DFT results

LiSi2N3 (Cmc21); derived from AMSET without the carriers' screening of phonons (r²SCAN's bands fitted to HSE06's, with spin-orbit coupling), and from the phonons' Boltzmann equation (r²SCAN); dimensionless figure of merit at 600 K, optimized over hole concentration, with the phonon thermal conductivity scaled from 300 K 0.016
rhombohedral Hf5N4 (R-3m); Eliashberg theory (on r²SCAN's linear response, with PBEsol's spin-orbit correction); ξ0 (clean limit, r2SCAN + any SOC correction) 22 nm; λ⟨ω²⟩ (r2SCAN, with any SOC correction) 877 meV²; r2SCAN logarithmically averaged phonon energy ħω_log, with the spin-orbit coupling correction if any 16.8 meV